| Compound | Space group | Theory | Result |
|---|---|---|---|
| strontium vanadium molybdenum oxide SrVMoO6 | P1 | r2SCAN+U | fully spin-polarised energy range at the top of the valence band 1.95 eV; energy of the other spin channel's band edge above the conduction band minimum 0.24 eV |
| CsFePaO5 | C2/c | r2SCAN+U shifted to the HSE06 gap | refractive index (589 nm, 3° from c) 2.04; RI at 589 nm (almost normal to the bc plane) 2.77; refractive index at 589 nm for light polarized along b 3.20 |
| Y3Te2Se | C2/m | r2SCAN+rVV10 | closest Y–Se contact distance 2.83 Å; closest Y–Te contact distance 3.02 Å |
| calcium platinum phosphide CaPt3P | P4mm | r²SCAN | Fermi-level density of states g(EF) in the presence of SOC 0.50 per eV per atom; binding energy per atom relative to free atoms (SOC included) 5.11 eV per atom |